Simulation summary

Task: estimate the LDA result for Ca$_{2}$AsH(100) surface (No. 129) (6.5 Å slab) (remark: doubtful: it includes the strain energy of another functional's geometry).
Answer: surface energy 0.8 J/m2

Task: estimate the r2SCAN result for a neutral Si vacancy (next to 2 Cu and 1 Si) in Ba$_{3}$Cu$_{2}$Si$_{4}$ (No. 12) (periodic cell with 27 atoms).
Answer: average outward relaxation of the first-neighbor shell around the defect 0.331 Å and largest atomic shift in the host crystal 0.419 Å